DFT results

## Pm-3m NiAl(110) on P63/mmc TiSe(10-10)
r²SCAN+rVV10 results
work per unit area to separate the interface into two free surfaces: 1.41 J/m²
shortest nearest-neighbour distance across the interface: 2.35 Å
work function of NiAl minus that of TiSe: 0.93 eV

## trigonal Ti3O(0001) on a trigonal La2O2S(0001) substrate
r²SCAN+rVV10 results
remark: this method failed a lab check: work of separation
work per unit area to separate the interface into two free surfaces: 2.20 J/m²

## monoclinic Mg3P2O8(011) on a monoclinic YTaO4(001) substrate
r²SCAN+rVV10 results
work per unit area to separate the interface into two free surfaces: 0.96 J/m²
shortest nearest-neighbour distance across the interface: 1.95 Å
interface dipole potential: 1.19 eV

## F-43m InP(110) on P4/nmm LaOF(100)
r²SCAN+rVV10 results
work per unit area to separate the interface into two free surfaces: 1.22 J/m²
shortest nearest-neighbour distance across the interface: 2.18 Å
interface dipole potential: 2.57 eV

## interface between Ni(001) and wurtzite-type AlN(11−20)
r²SCAN+rVV10 results
remark: this method failed its lab check
reversible work per unit area to separate the interface into two free surfaces: 2.51 J/m²
work of adhesion (limited to the metal's work of cohesion): 2.51 J/m²
contact angle θ: 98 degrees

## cubic ScNi2(110) on a tetragonal Zn3P2(100) substrate
r²SCAN+rVV10 results
remark: this method failed a lab check: work of separation
work per unit area to separate the interface into two free surfaces: 3.13 J/m²

## Pbam Y4C5(110) on Pm-3n V3Sn(100)
r²SCAN+rVV10 results
work per unit area to separate the interface into two free surfaces: 2.69 J/m²
shortest nearest-neighbour distance across the interface: 1.94 Å
work function of Y4C5 minus that of V3Sn: -0.01 eV

## interface between CuZn(110) and fluorite-type ThO2(111)
r²SCAN+rVV10 results
remark: this method failed a lab check: a work of adhesion's change between two substrates
reversible work per unit area to separate the interface into two free surfaces: 0.75 J/m²
work of adhesion (limited to the metal's work of cohesion): 0.75 J/m²
contact angle θ: 122 degrees

## cubic AlP(110) on a tetragonal CuGaSe2(110) substrate
r²SCAN+rVV10 results
reversible work per unit area to separate the interface into two free surfaces: 1.69 J/m²
smallest atom-to-atom distance between the two slabs: 2.23 Å
interface dipole energy: 0.05 eV

## I4/mcm TiSb2(110) on R3c LiTaO3(11-20)
r²SCAN+rVV10 results
remark: this method failed a lab check: work of separation
work per unit area to separate the interface into two free surfaces: 1.61 J/m²

## hexagonal BN(0001) on a tetragonal BiOBr(001) substrate
r²SCAN+rVV10 results
work per unit area to separate the interface into two free surfaces: 0.27 J/m²
shortest nearest-neighbour distance across the interface: 3.31 Å
interface dipole potential: -0.14 eV

## Al(111) on Sb2O3(100) (valentinite structure)
r²SCAN+rVV10 results
remark: this method failed its lab check
reversible work per unit area to separate the interface into two free surfaces: 0.24 J/m²
work of adhesion (limited to the metal's work of cohesion): 0.24 J/m²
contact angle θ: 140 degrees

## P63/mmc Sc2O2S(0001) on 4H SiC(0001)A
r²SCAN+rVV10 results
work per unit area to separate the interface into two free surfaces: 3.94 J/m²
shortest nearest-neighbour distance across the interface: 1.71 Å
interface dipole potential: 0.04 eV

## P63/mmc C(0001) on P63/mmc La(0001)
r²SCAN+rVV10 results
work per unit area to separate the interface into two free surfaces: 1.25 J/m²
shortest nearest-neighbour distance across the interface: 2.71 Å
work function of C minus that of La: 0.95 eV

## Sn(100) on NbSi2(0001) (C40 structure)
r²SCAN+rVV10 results
reversible work per unit area to separate the interface into two free surfaces: 1.89 J/m²
work of adhesion (limited to the metal's work of cohesion): 1.19 J/m²
contact angle θ: 0 degrees
equilibrium interfacial distance d0: 2.48 Å

## tetragonal Zn3P2(100) on a rhombohedral CaSnO3(10-14) substrate
r²SCAN+rVV10 results
work per unit area to separate the interface into two free surfaces: 1.42 J/m²
shortest nearest-neighbour distance across the interface: 1.88 Å
interface dipole potential: 0.63 eV

## cubic LaMg3(111) on an orthorhombic RuAl2(001) substrate
r²SCAN+rVV10 results
remark: this method failed a lab check: work of separation
work per unit area to separate the interface into two free surfaces: 2.45 J/m²

## interface between Mo(110) and C-terminated ζ-Fe2N-type W2C(110)
r²SCAN+rVV10 results
reversible work per unit area to separate the interface into two free surfaces: 4.48 J/m²
work of adhesion (limited to the metal's work of cohesion): 4.48 J/m²
contact angle θ: 71 degrees
equilibrium interfacial distance d0: 1.60 Å

## cubic NbIr3(110) on a cubic Mg2Ge(110) substrate
r²SCAN+rVV10 results
remark: this method failed a lab check: work of separation
work per unit area to separate the interface into two free surfaces: 3.62 J/m²

## orthorhombic Y3GaO6(110) on a trigonal Mg3Sb2(10-11) substrate
r²SCAN+rVV10 results
work per unit area to separate the interface into two free surfaces: 1.09 J/m²
shortest nearest-neighbour distance across the interface: 2.01 Å
interface dipole potential: -1.57 eV

## interface between Ga(010) and Ga-terminated 211 MAX-type Ti2GaC(0001)
r²SCAN+rVV10 results
reversible work per unit area to separate the interface into two free surfaces: 2.17 J/m²
work of adhesion (limited to the metal's work of cohesion): 2.17 J/m²
contact angle θ: 50 degrees
equilibrium interfacial distance d0: 2.30 Å

## hexagonal Er(0001) on a hexagonal YbSi2(11-20) substrate
r²SCAN+rVV10 results
work per unit area to separate the interface into two free surfaces: 2.41 J/m²
shortest nearest-neighbour distance across the interface: 2.78 Å

## trigonal Ta2C(0001) on a hexagonal BeO(0001)A substrate
r²SCAN+rVV10 results
remark: this method failed a lab check: work of separation
work per unit area to separate the interface into two free surfaces: 2.88 J/m²

## interface between RuAl(110) and rhombohedral MoB2-type MoB2(10−14)
r²SCAN+rVV10 results
reversible work per unit area to separate the interface into two free surfaces: 3.93 J/m²
work of adhesion (limited to the metal's work of cohesion): 3.93 J/m²
contact angle θ: 63 degrees
equilibrium interfacial distance d0: 1.85 Å